Calculations on Mg₂NiIn₂ (#141) with DFT (r2SCAN) yield an interband ε2 (0.5 eV) of 80, an interband ε2 (0.75 eV) of 38, an interband ε2 (1 eV) of 27, an interband ε2 (1.25 eV) of 26, an interband ε2 (1.5 eV) of 18 and an interband ε2 (2 eV) of 19.